First-principles data

| crystal | symmetry | functional | result |
|---|---|---|---|
| HgCrO4 | Cmcm | r2SCAN | nearest neighbours (Cr–O) 1.61 Å; nearest neighbours (Hg–O) 2.32 Å |
| glaserite-type tripotassium sodium diselenate | - | r2SCAN | nearest neighbours (Se–O) 1.63 Å; nearest neighbours (Na–O) 2.35 Å; nearest neighbours (K–O) 2.56 Å |
| tetragonal CrO<sub>6</sub>Sr<sub>2</sub>W | I4/mmm | r2SCAN+U | nearest neighbours (W–O) 1.90 Å; nearest neighbours (Cr–O) 1.96 Å; nearest neighbours (Sr–O) 2.77 Å |
| Ga3AlO6 | P-1 | r2SCAN | nearest neighbours (Ga–O) 1.83 Å; nearest neighbours (Al–O) 1.87 Å |
| orthorhombic InSTe | Cmcm | r2SCAN+rVV10 | nearest neighbours (In–S) 2.60 Å; nearest neighbours (Te–Te) 2.88 Å |
| monoclinic Cu<sub>6</sub>Sn<sub>5</sub> | C2/c | r2SCAN | nearest neighbours (Cu–Cu) 2.52 Å; nearest neighbours (Cu–Sn) 2.62 Å |
| CuAlCr4Se8 | F-43m | r2SCAN | nearest neighbours (Al–Se) 2.41 Å; nearest neighbours (Cu–Se) 2.41 Å; nearest neighbours (Cr–Se) 2.50 Å |
| orthorhombic AlInO<sub>4</sub>Zn | Cmcm | r2SCAN | nearest neighbours (Al–O) 1.74 Å; nearest neighbours (Zn–O) 1.91 Å; nearest neighbours (In–O) 2.12 Å |
| hexagonal tungsten carbide | P-6m2 | r2SCAN | nearest neighbours (W–C) 2.20 Å |
| Ag3(PF6)F2 | C222 | r2SCAN+rVV10 | nearest neighbours (P–F) 1.60 Å; nearest neighbours (Ag–F) 2.13 Å |
| triclinic CuDy2O14S2Te2 | No. 2 | r2SCAN | nearest neighbours (S–O) 1.46 Å; nearest neighbours (Te–O) 1.88 Å; nearest neighbours (Cu–O) 1.94 Å; nearest neighbours (Dy–O) 2.27 Å |
| cubic tribarium silicate | P-43m | r2SCAN | nearest neighbours (Si–O) 1.64 Å; nearest neighbours (Ba–O) 2.71 Å |